Computed values

Task: estimate the GGA-PBE result for orthorhombic TiVNbHfO₈ in Pmmm (remark: doubtful: it includes the strain energy of another functional's geometry).
Answer: ΔH_mix relative to HfNb₂TiO₈ (Pmmm) and HfV₂TiO₈ (Pmmm) -39.03 meV per atom